Simulation summary

According to LAK on r2SCAN geometries, an In atom (bonded to 6 O at 2.12 to 2.22 Å) in InGaZnO4 quenched into the amorphous state at 270 K ps⁻¹ (defect-free, quenched sample 6) (remark: such values missed their lab check, which had only other elements; a learned potential made the glass) has a quadrupole coupling C_Q of ¹¹⁵In of -104 MHz.